DFT results

We ran HSE06 hybrid DFT on Sr2La2MgTi3O12 (P1) and found that its energy of formation is -3.3 eV/atom. We ran r2SCAN meta-GGA on CuGeAsS (I212121) (elements: metals) and found that its energy of the cheapest swap of two unlike atoms is 1.19 eV. When the (021) surface of HfPdCu2 (Pmmn) is calculated with r2SCAN meta-GGA, the work function is 4.3 eV. When Sr3Ge2N2 (P21/m) is calculated with a learned potential, on slabs that it relaxed and DFT didn't, the mean surface energy of the equilibrium shape, from slabs that a learned potential relaxed and DFT didn't is 0.90 J/m², the share of the equilibrium shape on its main form of face, from slabs that a learned potential relaxed and DFT didn't is 20 %, the flatness of the equilibrium shape, from slabs that a learned potential relaxed and DFT didn't is 1.05, the elongation of the equilibrium shape, from slabs that a learned potential relaxed and DFT didn't is 1.23 and the sphericity of the equilibrium shape, from slabs that a learned potential relaxed and DFT didn't is 0.95. We ran r2SCAN+rVV10 on In5Te6 (C2/m) and found that its density is 6.65 g/cm³, its energy above competing phases is 26 meV/atom, its cohesive energy is 2.97 eV/atom and its states at Fermi level is 0.25 per eV per atom. We ran r2SCAN meta-GGA on CaB12 (Fm-3m) and found that its energy of formation is -0.1 eV/atom. When the (10-1) surface of FeNiSb4 (P2/m) is calculated with r2SCAN meta-GGA, the surface energy is 0.9 J/m2. We ran DFT (PBEsol) on Zr2GaN (P63/mmc) and found that its shear modulus is 98 GPa and its Young's modulus is 243 GPa. When the (001) surface of Bi2O2Se (I4/mmm) is calculated with r2SCAN+rVV10 (remark: about 1.2 eV less on a face of like energy), the semilocal electron affinity is 4.79 eV and the semilocal ionisation energy is 5.66 eV. In experiments on Bi2O2Se (I4/mmm), the ionisation energy is 5.1 eV (n-type, valence band level). When Na3AgSe2 (Ibam) is calculated with DD-r2SCANH with spin-orbit coupling, the theoretical band gap is 2.7 eV. We ran r2SCAN meta-GGA on Sc3Co7B2 (R-3m) and found that its largest atomic moment is 1.79 μB, its magnetisation is 0.00 T, its size of the spin polarisation at Fermi level is 0.00 % and its lead of parallel spins over the best other order is -24 meV per magnetic atom. When ThPtAl4 (Cmcm) is calculated with r2SCAN meta-GGA, the shear modulus is 67 GPa and the Young's modulus is 166 GPa.